Computed values

## C14H10ClNO2 [P-1]
r2SCAN with spin–orbit coupling results
r2SCAN+SOC band gap: 3.94 eV

## K2Na2P2S6 [C2/m]
r2SCAN with spin–orbit coupling results
r2SCAN+SOC band gap: 3.43 eV

## ZnF2 [P42/nmc]
r2SCAN with spin–orbit coupling results
r2SCAN+SOC band gap: 4.49 eV
observed: ZnF2 (P42/mnm): band gap 7.0 eV

## Li2SrMgCl6 [R3]
r2SCAN with spin–orbit coupling results
r2SCAN+SOC band gap: 6.29 eV

## La5O2NS4 [C2/m]
r2SCAN with spin–orbit coupling results
r2SCAN+SOC band gap: 1.70 eV

## TlBiCl4 [C2/c]
r2SCAN with spin–orbit coupling results
r2SCAN+SOC band gap: 2.74 eV

## C15H10ClFO [P-1]
r2SCAN with spin–orbit coupling results
r2SCAN+SOC band gap: 2.28 eV

## Fr3Lu(PO4)2 [P-3m1]
r2SCAN with spin–orbit coupling results
r2SCAN+SOC band gap: 5.17 eV

## InGaZrBr6 [P-31c]
r2SCAN with spin–orbit coupling results
r2SCAN+SOC band gap: 1.75 eV

## BaCaMo2O8 [I-4m2]
r2SCAN with spin–orbit coupling results
r2SCAN+SOC band gap: 4.24 eV

## RbAcHgO3 [P21/m]
r2SCAN with spin–orbit coupling results
r2SCAN+SOC band gap: 2.70 eV

## Li2TiOS2 [P21/c]
r2SCAN with spin–orbit coupling results
r2SCAN+SOC band gap: 2.56 eV

## LuScS2Cl2 [Pmm2]
r2SCAN with spin–orbit coupling results
r2SCAN+SOC band gap: 2.43 eV

## FrKTl2Cl8 [I-4]
r2SCAN with spin–orbit coupling results
r2SCAN+SOC band gap: 2.83 eV

## LaNbPt2Sn2 [Pmn21]
r2SCAN with spin–orbit coupling results
r2SCAN+SOC band gap: 0.53 eV

## Tl2CdGeS4 [I-42m]
r2SCAN with spin–orbit coupling results
r2SCAN+SOC band gap: 0.99 eV

## Sc3AuC2 [P63/mmc]
r2SCAN with spin–orbit coupling results
r2SCAN+SOC band gap: 0.00 eV

## CaMg3SiN4 [I41/a]
r2SCAN with spin–orbit coupling results
r2SCAN+SOC band gap: 3.09 eV

## RbYTe4 [P4/nbm]
r2SCAN with spin–orbit coupling results
r2SCAN+SOC band gap: 0.32 eV

## Pd2As2O7 [C2/m]
r2SCAN with spin–orbit coupling results
r2SCAN+SOC band gap: 1.03 eV

## Rb3K2AgF6 [C2/m]
r2SCAN with spin–orbit coupling results
r2SCAN+SOC band gap: 3.58 eV

## BaYS2F [P4/mmm]
r2SCAN with spin–orbit coupling results
r2SCAN+SOC band gap: 2.33 eV

## FrHPO3F [P-1]
r2SCAN with spin–orbit coupling results
r2SCAN+SOC band gap: 5.69 eV

## Ba3CdGe2O8 [P-3m1]
r2SCAN with spin–orbit coupling results
r2SCAN+SOC band gap: 3.86 eV